Simulation summary

tetragonal strontium lutetium oxide in I4_1/amd, nitrogen on the oxygen site, 1/16 substitution by HSE06 (remark: doubtful) => calculated widest gap near the Fermi level 2.324 eV
orthorhombic ScZr2As in Cmcm by r2SCAN => density of states within about 0.4 eV of the Fermi level 0.813 states/eV per atom
monoclinic ScIn6GaN8 in C2/m, neutral interstitial nitrogen, 32-atom host supercell, chemical potentials taken from the elemental phases by HSE06 (remark: doubtful: it includes the strain energy of another functional's geometry) => formation energy 2.58 eV
WGeAs in C2/m, (010) surface, 9.8 Å film by BEEF-vdW (remark: doubtful: it includes the strain energy of another functional's geometry) => surface energy 1.69 J/m2
orthorhombic Fe2Co5Ge in Pbam, (100) face, thickness t = 12.2 Å by HSE06 => density of states within about 0.2 eV of the Fermi level 0.254 states/eV per atom, spin polarisation near the Fermi level -10.02 %, largest spin moment on one atom 3.344 μB
monoclinic BaPt2AsSb in P2_1/m by MVS (remark: doubtful) => density of states within about 0.2 eV of the Fermi level 0.429 states/eV per atom
monoclinic ordered Zr0.5Ti0.5Se2 in P2/m, tungsten on the zirconium site, 1/4 substitution by HSE06 => density of states within about 0.4 eV of the Fermi level 0.269 states/eV per atom
rhombohedral Y3Pd2 in R-3, hafnium on the yttrium site (10-fold site), 1/18 substitution by PBEsol => density of states within about 0.4 eV of the Fermi level 1.007 states/eV per atom